1. GaIrPtTi in I-4m2: DFT (r2SCAN) avg. Bader charge (Ti) 1.57 e, avg. Bader charge (Ir) -1.07 e, avg. Bader charge (Pt) -1.04 e, avg. Bader charge (Ga) 0.54 e
2. Al3Ni2Th in P6/mmm: DFT (r2SCAN) shortest Ni–Al bond length 2.54 angstrom, shortest Th–Ni bond length 3.06 angstrom